Calculated properties

CuAu6Zn2 [P42/mnm] by r²SCAN → modulus of rigidity 21 GPa, elastic modulus 61 GPa
cubic Laves phase HfCr₂ by r²SCAN → elongation of the crystal's equilibrium form 1, Wulff shape flatness 1, ⟨γ⟩_Wulff 2.18 J m-2, nanoparticle formation energy (size 5 nm) 0.347 eV per atom, sphericity of the Wulff shape 0.98
monoclinic Zn₂TeO₅ [C2/c] by HSE06+D3 → volume 10.9 Å³ per atom
orthorhombic ordered GeSe₀.₅S₀.₅ (001) [Pmc2₁] by r2SCAN+D4 → γ_surf 0.23 J m-2
hexagonal Zr₅BSb₃ (213̄0) [P6₃/mcm] by r²SCAN → γ_surf 1.30 J m-2
AgMg2AlS4 [Pmn21], (230) surface by r²SCAN → γ_surf 0.55 J m-2
orthorhombic ordered W₀.₅Mo₀.₅ [Cmmm] by PBEsol → modulus of rigidity 142 GPa, elastic modulus 369 GPa
tetragonal Li₆PbBi [P4/mmm] by r2SCAN+rVV10 → magnetization M 0.00 μ_B/atom